crystal	system	method	QTAIM atomic charge of Ge in the ground state [e]	shift in the QTAIM atomic charge of Ge from its value in the defect-free crystal [e]
diamond-cubic germanium	(C(Ge)–Sn(Ge)) defect complex, at the measured lattice, charge 0, atom: Ge with 1 C at 2.08 Å and 3 Ge at 2.48 to 2.50 Å, 2.1 Å from the defect	DFT-r2SCAN	0.34	0.34